Computed values

- HfTlAlP2 [P-4m2]: GGA-PBEsol energy of formation -0.2 eV/atom